Calculated properties

According to rSCAN, Zr4SnC2Se [P-6m2] (remark: doubtful) has an average DOS within approximately ±0.4 eV of the Fermi level of 0.281 states/eV per atom. At the SG4 level, Ag3In2GaSe6 [C2/m, No. 12] shows an average DOS within approximately ±0.4 eV of the Fermi level of 0.343 states/eV per atom and an enthalpy of mixing ΔH_mix from the R-3m end members AgInSe2 and AgGaSe2 of 5.853 meV atom⁻¹. At the SOGGA level, substitutional Cr on the Mn site in Na2MnSnSe4 [I-4, No. 82] (1 in every 4 substituted) (remark: doubtful: it relaxed to a cell whose proportions differ from the given one's by over 8%) shows a total spin moment per cell of 1 μ_B and a max. atomic spin moment m_s of 4.109 μ_B. According to DFT (r2SCAN), Hf3NbAl2 [P-3m1, No. 164] has an a of 4.795 Å and a lattice parameter c of 5.740 Å. According to rev-vdW-DF2, AlGa3S4I4 [Cm] (remark: doubtful: it includes the strain energy of another functional's geometry) has an enthalpy of mixing ΔH_mix from the Pmn21 end members GaSI and AlSI of 0.889 meV atom⁻¹. According to DFT (r2SCAN), the (110) surface of Sc4FeAl3 [P4/mmm] (6.8 Å film) (remark: doubtful: it includes the strain energy of another functional's geometry) has a γ_surf of 1.66 J/m^2. According to hybrid DFT (HSE06), Ag substituting for Pt in LaPtAs [P63/mmc] (1 in 8) has an average DOS within approximately ±0.4 eV of the Fermi level of 0.376 states/eV per atom. According to SCAN, the (110) surface of BeCdSe2 [I-42d] (6.0 Å film) has an ionisation energy of 6.20 eV. According to EAM (force field), the (100) surface of Pt4Pd3 [Immm] (4.1 Å film) has a γ_surf of 2.36 J/m^2. At the DFT (PBEsol) level, the (010) surface of Ca2PdCuAl4 [Amm2] (8.3 Å film) shows a calculated VBM–CBM gap of 0.00 eV. At the hybrid DFT (HSE06) level, a neutral Pd vacancy (site 6 of 7) in PtPd14Bi [Amm2, No. 38] (32-site supercell) shows an average DOS within approximately ±0.4 eV of the Fermi level of 1.089 states/eV per atom. According to DFT (r2SCAN), the (11-20) surface of CsAgTeCl6 [P312, No. 149] (10.4 Å thick) has a CBM depth below vacuum of 4.49 eV.